First-principles data

When a Ga atom (neighbours O at 1.84, 1.85, 1.90, 1.94 and 2.03 Å; nearest metal Zn at 2.98 Å; 2.53 Å from the defect) at interstitial H (charge +1; as a hydroxyl; nearest metals Zn at 2.4 Å, Ga at 2.5 Å, Ga at 2.5 Å, In at 2.7 Å and In at 2.8 Å) in amorphous 1:4:1 indium-gallium-zinc oxide is calculated with DFT (r2SCAN) (remark: not checked against measurements; a learned potential made the glass; without the cell's charged background, about 0.2 eV higher per unit of positive charge; with the core hole its sign may differ), the initial-state Ga 1s binding-energy shift (relative to its element's mean in the defect-free film) is -0.28 eV and the initial-state Ga 1s binding-energy shift (relative to the same atom without the defect) is 0.41 eV. When a Ga atom (bonded to 4 O; 3.12 Å from the defect) at an O vacancy with one H 2.9 Å away (charge -1; as H on metal; the missing O was bonded to 3 Ga; the metals nearest to the vacant site are Ga at 1.5 Å, Ga at 1.6 Å, Ga at 2.1 Å, Ga at 3.1 Å and Ga at 3.5 Å) in amorphous Ga-Zn mixed oxide with a molar Ga-to-Zn ratio of 5:1 is calculated with DFT (r2SCAN) (remark: not checked against measurements; a learned potential made the glass; metals trap two of the electrons; without the cell's charged background, about 0.2 eV higher per unit of positive charge; with the core hole its sign may differ), the initial-state Ga 1s binding-energy shift (relative to its element's mean in the defect-free film) is -0.44 eV and the initial-state Ga 1s binding-energy shift (relative to the same atom without the defect) is -0.10 eV. We ran DFT (r2SCAN) on a Ga atom (bonded to 4 O; 3.02 Å from the defect) at an O vacancy (charge +2; the missing O was bonded to 1 In and 2 Ga; nearest metals Ga at 2.1 Å, In at 2.3 Å, Ga at 2.4 Å, Ga at 3.0 Å and In at 3.5 Å) in amorphous In-Ga mixed oxide with a molar In-to-Ga ratio of 1:1 (remark: not checked against measurements; a learned potential made the glass; without the cell's charged background, about 0.2 eV higher per unit of positive charge; with the core hole its sign may differ) and found that its initial-state Ga 1s binding-energy shift (relative to its element's mean in the defect-free film) is -0.08 eV and its initial-state Ga 1s binding-energy shift (relative to the same atom without the defect) is 0.01 eV. When a Ga atom (with a share of the trapped electrons; neighbours O at 1.88, 1.90 and 1.93 Å; nearest metal Ga at 2.59 Å; 1.49 Å from the defect) at an O vacancy with one H 2.8 Å away (charge -1; as H on metal; the missing O was bonded to 2 Ga and 1 Zn; the metals nearest to the vacant site are Ga at 1.5 Å, Ga at 1.5 Å, Zn at 2.6 Å, Ga at 3.5 Å and Zn at 3.5 Å) in amorphous Ga-Zn mixed oxide with a molar Ga-to-Zn ratio of 2:1 is calculated with DFT (r2SCAN) (remark: not checked against measurements; a learned potential made the glass; metals trap two of the electrons; without the cell's charged background, about 0.2 eV higher per unit of positive charge; with the core hole its sign may differ), the initial-state Ga 1s binding-energy shift (relative to its element's mean in the defect-free film) is 0.01 eV and the initial-state Ga 1s binding-energy shift (relative to the same atom without the defect) is 0.10 eV.